Simulation summary

At the r2SCAN level, S on Si's site in 4H-SiC [P63mc] (4H polytype, charge -1, Cs symmetry) shows a mean S–C distance over 3 neighbors of the defect S atom in a 96-site cell with one k-point of 1.910 Å and a net μ_spin of 1 μB.